We ran r2SCAN+D3(BJ) on As substituting for Te (6-fold site) in InSbSeTe2 (space group R3m) (1 in 14) and found that its unit-cell parameter a is 4.182 Å, its lattice constant c is 29.65 Å, its doped-site bond distance d_avg, averaged over the 6 nearest neighbours is 3.013 Å and its relative change in mean atomic volume is -0.849 %.

We ran PBEsol on HfZrTiN3 (space group P3m1) and found that its unit-cell parameter a is 3.136 Å and its lattice constant c is 7.639 Å.

Experiment gives NiAl2O4 (Fd-3m) a = 8.048 Å (spinel, powder, 294 K, quenched from 1273 K, X-ray diffraction) and a density of 4.5 g/cm³ (spinel, X-ray density). We ran PBEsol on NiAl2O4 (space group Fd-3m) and found that its unit-cell parameter a is 8.075 Å, its mass per unit volume is 4.456 g cm⁻³, its mean distance to the closest neighbouring atom is 1.918 Å and its mean interatomic distance between nickel and its 4 nearest neighbouring atoms is 1.940 Å.

When Ta substituting for W in NbWSe3Te (space group P3m1) (1 in 4) is calculated with rVV10, the unit-cell parameter a is 3.501 Å, the lattice constant c is 13.33 Å, the doped-site bond distance d_avg, averaged over the 6 nearest neighbours is 2.631 Å and the relative change in mean atomic volume is 0.772 %.

We ran rVV10 on Cr substituting for W (site 2 of 2) in W3MoSe8 (space group Imm2) (1 in 6) (remark: doubtful) and found that its unit-cell parameter a is 3.345 Å, its cell parameter along the b axis is 26.25 Å, its lattice constant c is 5.794 Å, its doped-site bond distance d_avg, averaged over the 6 nearest neighbours is 2.500 Å and its relative change in mean atomic volume is -0.795 %.

When In substituting for Sn in TaSnSe4 (space group P2/m) (1 in 4) is calculated with PBE+D3(BJ), the unit-cell parameter a is 5.918 Å, the cell parameter along the b axis is 3.630 Å, the lattice constant c is 6.746 Å, the doped-site bond distance d_avg, averaged over the 6 nearest neighbours is 2.759 Å and the relative change in mean atomic volume is -0.053 %.

When Co7Al9 (space group Pm-3m) is calculated with PBEsol, the unit-cell parameter a is 5.740 Å.

We ran r2SCAN on a Hf_Ca center in CsCl-type CaTl (x_Hf = 6.25%) and found that its unit-cell parameter a is 3.835 Å, its doped-site bond distance d_avg, averaged over the 8 nearest neighbours is 3.181 Å and its relative change in mean atomic volume is -1.720 %.